Q: What does r2SCAN meta-GGA give for Zr substituting for Hf (next to 6 N) in Hf2VCN2 in P3m1 (1 in 8) (remark: doubtful: the cells may differ in a second way, such as a distortion that only some of them made, so their differences needn't come from the stated change)?
A: The density of states within about 0.4 eV of the Fermi level is 0.359 states/eV per atom.

Task: estimate the HSE06 hybrid DFT result for a neutral manganese antisite on the tungsten site in CrMn4W in No. 216 (24 atoms per supercell).
Answer: density of states within about 0.4 eV of the Fermi level 0.428 states/eV per atom, spin polarisation near the Fermi level 49.40 % and largest spin moment on one atom 3.616 μB

Task: estimate the SCAN+rVV10 result for La7Bi2SbN2 in I4/mmm.
Answer: density of states within about 0.4 eV of the Fermi level 0.725 states/eV per atom

Q: What does r2SCAN meta-GGA give for a neutral native gallium interstitial in Ga2La8Si in No. 2 (33 atoms per supercell)?
A: The density of states within about 0.4 eV of the Fermi level is 1.002 states/eV per atom.

Task: estimate the WC result for a neutral B interstitial in Sr3Zn8Ga3 in C2/m (28-atom cell).
Answer: density of states within about 0.4 eV of the Fermi level 0.396 states/eV per atom

Task: estimate the r2SCAN meta-GGA result for a cadmium dopant on a silicon site (10-fold site) in Si3Ta5 in No. 69 (on 1 of 12 sublattice sites).
Answer: density of states within about 0.4 eV of the Fermi level 0.299 states/eV per atom

Task: estimate the MS-B86bl result for La3CrAl3Ge2 in P31m.
Answer: density of states within about 0.4 eV of the Fermi level 0.355 states/eV per atom, spin polarisation near the Fermi level -8.89 % and largest spin moment on one atom 3.082 μB

Task: estimate the WC result for an osmium dopant on an iron site (13-fold site) in Fe2Si in No. 189 (on 1 of 18 sublattice sites).
Answer: density of states within about 0.4 eV of the Fermi level 0.757 states/eV per atom, spin polarisation near the Fermi level -47.60 %, net spin moment of the cell 34.07 μB and largest spin moment on one atom 2.277 μB

Task: estimate the r2SCAN+SOC result for NbMo2CrC2 in P3m1 (remark: doubtful: the average over energy may be far from the value at the Fermi level itself, and can even change the other way).
Answer: density of states within about 0.4 eV of the Fermi level 0.553 states/eV per atom

Task: estimate the HISS result for Mg substituting for Ti in TiAl2 in I41/amd (5% Mg).
Answer: density of states within about 0.4 eV of the Fermi level 0.300 states/eV per atom

Q: What does BEEF-vdW give for an aluminum dopant on an indium site in D022 InPd3 (on 1 of 8 sublattice sites)?
A: The density of states within about 0.4 eV of the Fermi level is 0.511 states/eV per atom.

Task: estimate the r2SCAN meta-GGA result for ordered Sn0.5Ge0.25Si0.25 in No. 12.
Answer: density of states within about 0.4 eV of the Fermi level 0.133 states/eV per atom

Q: What does DFT-LDA give for C49 TiSi2 in Cmcm?
A: The density of states within about 0.4 eV of the Fermi level is 0.276 states/eV per atom.

Q: What does BLYP give for a neutral Ru vacancy in TaRuCoZn in F-43m (32-atom cell)?
A: The density of states within about 0.4 eV of the Fermi level is 0.377 states/eV per atom.

Task: estimate the r2SCAN meta-GGA result for a strontium dopant on an yttrium site in HfP3Y2 in No. 164 (on 1 of 8 sublattice sites).
Answer: density of states within about 0.4 eV of the Fermi level 0.213 states/eV per atom

Task: estimate the r2SCAN meta-GGA result for an indium dopant on a silver site (next to 1 Ag and 11 Pt) in Ag3Pt13 in No. 38 (on 1 of 6 sublattice sites).
Answer: density of states within about 0.4 eV of the Fermi level 1.084 states/eV per atom

Task: estimate the DFT-LDA result for the neutral silicon vacancy in CuSiY in No. 129 (24 atoms per supercell).
Answer: density of states within about 0.4 eV of the Fermi level 0.484 states/eV per atom

Q: What does r2SCAN+SOC give for the neutral molybdenum vacancy (next to 1 V and 7 W) in Mo6VW5 in No. 71 (24 atoms per supercell)?
A: The density of states within about 0.4 eV of the Fermi level is 0.509 states/eV per atom.

Task: estimate the HSE06 hybrid DFT result for Be substituting for Sn in IrSn2 in Fm-3m (12.5% Be).
Answer: density of states within about 0.4 eV of the Fermi level 0.391 states/eV per atom

Q: What does DFT (PBEsol) give for Al8CuIrNi4Pt2 in No. 12?
A: The density of states within about 0.4 eV of the Fermi level is 0.409 states/eV per atom and the energy of mixing from IrPtNi2Al4 and CuPtNi2Al4 in the R-3m structure is 1.343 meV/atom.

Task: estimate the r2SCAN meta-GGA result for a vanadium dopant on a chromium site in CrRu2Sn in No. 166 (on 1 of 8 sublattice sites) (remark: doubtful: the average over energy may be far from the value at the Fermi level itself, and can even change the other way).
Answer: density of states within about 0.4 eV of the Fermi level 0.492 states/eV per atom

Task: estimate the HSE06 hybrid DFT result for Gd substituting for La (site 2 of 3) in La5NS4 in C2/m (1 in 15).
Answer: density of states within about 0.4 eV of the Fermi level 0.342 states/eV per atom, spin polarisation near the Fermi level 0.22 %, net spin moment of the cell 7.086 μB and largest spin moment on one atom 7.017 μB

Task: estimate the r2SCAN meta-GGA result for a neutral titanium antisite on the tin site in C2SeSnTi4 in No. 187 (32 atoms per supercell).
Answer: density of states within about 0.4 eV of the Fermi level 0.506 states/eV per atom

Task: estimate the HISS result for Al6AuPd5 in No. 10.
Answer: density of states within about 0.4 eV of the Fermi level 0.229 states/eV per atom

Task: estimate the r2SCAN+SOC result for Ga3InPt4Y2 in No. 115.
Answer: density of states within about 0.4 eV of the Fermi level 0.458 states/eV per atom

Q: What does r2SCAN meta-GGA give for a neutral Zn-on-Ga antisite in TiAuZnGa in Pmmm (32-atom cell)?
A: The density of states within about 0.4 eV of the Fermi level is 0.588 states/eV per atom.

Task: estimate the vdW-DF3-opt2 result for P2SSbSc4 in No. 65.
Answer: density of states within about 0.4 eV of the Fermi level 0.300 states/eV per atom and energy of mixing from Sc4Sb3S and Sc4P3S in the Cmmm structure 52.35 meV/atom

Task: estimate the DFT (PBEsol) result for Ba2SrSn2Sb4 in C2/m.
Answer: density of states within about 0.4 eV of the Fermi level 0.373 states/eV per atom

Task: estimate the HISS result for a neutral native copper interstitial in Cu4S3Tl in No. 123 (32 atoms per supercell).
Answer: density of states within about 0.4 eV of the Fermi level 0.306 states/eV per atom

Task: estimate the BEEF-vdW result for the neutral zinc vacancy in AlBaGeZn2 in No. 107 (25 atoms per supercell).
Answer: density of states within about 0.4 eV of the Fermi level 0.355 states/eV per atom

Q: What does DFT (PBEsol) give for Ir4Ta3W in No. 47?
A: The density of states within about 0.4 eV of the Fermi level is 0.647 states/eV per atom.

Task: estimate the rVV10 result for Co3NiPt4Se16 in P1.
Answer: density of states within about 0.4 eV of the Fermi level 0.411 states/eV per atom and energy of mixing from CoPtSe4 and NiPtSe4 in the P1 structure -3.982 meV/atom